NbZrB2 [Amm2], Nb_{Zr}^{0} center, 28-atom host supercell, chemical potentials taken from the elemental phases
functional: MACE-MPA-0 (machine-learned potential)
formation energy: -0.18 eV

Zn7MgS7Te [P1], Vac_{S}^{0} center (site 5 of 7), 32-atom host supercell, chemical potentials taken from the elemental phases
functional: DFT-r2SCAN
formation energy: 3.76 eV

CoCrV2 [P4/mmm], Va_{Cr}^{0} center, 32-atom host supercell, chemical potentials taken from the elemental phases
functional: BEEF-vdW
remark: doubtful: it includes the strain energy of another functional's geometry
formation energy: 2.15 eV

PdAuSnBi [P3m1], neutral Pd-on-Au antisite, 36-atom cell, from the pure elements
functional: MACE-MPA-0 (machine-learned potential)
formation energy: -0.44 eV